| compound | space group | case | theory | remark | result |
|---|---|---|---|---|---|
| KSn$_2$Br$_5$ | I4/mcm | ion: Br, by: vacancy, directions: 1 | a search for hops corrected in HSE06 (with a learned potential, which alone relaxed some or all structures) | here with no correction for the supercell's size | HSE06 hybrid-functional diffusion barrier of bromine vacancies along the easiest route 0.218 eV |
| Ba$_3$SrAg$_4$ | Pm | - | DFT-r2SCAN | - | cell volume per atom 35.1 Å3/atom |
| ThCr$_2$B$_6$ | Immm | - | DFT-r2SCAN | - | modulus of rigidity (G) 223 GPa; elastic modulus (E) 517 GPa |
| (0001) KSnAs surface | P6$_3$mc | - | r2SCAN+rVV10 | may be polar | specific surface energy 0.51 J/m2 |
| TiCu$_2$P | I4$_1$/amd | slab: large | RPBE | −1.17 eV on another face | DFT (RPBE) adsorption energy for Cl* -0.972 eV |
| (20-25) Zr$_2$Nb$_3$Re surface | R-3m | - | DFT-r2SCAN | - | specific surface energy 2.53 J/m2 |
| ScFe$_{10}$Si$_2$ | Immm | - | the RPA on formation and cohesion (on r2SCAN's orbitals) | - | random-phase-approximation (RPA) formation energy -0.19 eV per atom; cohesive energy E$_{coh}$ from ACFDT-RPA 4.43 eV per atom |
| Cu$_{16}$Cd$_7$SnSi$_8$Se$_{24}$S$_8$ | Cm | - | HSEsol | - | cell volume per atom 21.2 Å3/atom |
| ZrBe$_2$ | P6/mmm | - | r2SCAN+rVV10 | - | E$_f$ -0.18 eV per atom |
| Bi$_2$OSe$_2$ | P4/nmm | - | the RPA on parting layers (on PBEsol's orbitals, with r2SCAN+D4's spacing and relaxation) | - | exfoliation energy in the random phase approximation 34.5 meV/Å² |
| Cu$_2$HgIn$_2$S$_5$ | Cm | - | DFT-r2SCAN | - | E$_f$ -0.55 eV per atom |
| Ga$_4$Se$_3$S | Cm | - | r2SCAN+rVV10 | - | compression modulus 33 GPa |
| CrB-type HfAl | - | temperature: 300 | Boltzmann equation in r2SCAN | - | average phonon linewidth-to-frequency ratio at 300 K from the Boltzmann transport equation with r2SCAN 0.80 %; ratio of coherence conductivity κ$_c$ to total lattice thermal conductivity κ$_L$ at 300 K (BTE with the r2SCAN functional) 0.00 % |
| Mn$_2$FeZnN | P4/mmm | neutral N monovacancy (V$_{\mathrm{N}}$), N-rich growth conditions | DFT-r2SCAN | - | defect formation energy 1.69 eV |
| AgSb$_2$Te$_3$Cl | P2$_1$/m | - | r2SCAN+rVV10 | - | crystallographic density D$_x$ 6.31 g/cm³; ΔE vs. competing phases 27 meV per atom; cohesion energy 2.79 eV per atom |
| (1 1 0) full-Heusler Ni$_2$NbSn surface | - | nonmagnetic calculation | DFT-r2SCAN | - | vacuum work function 4.62 eV |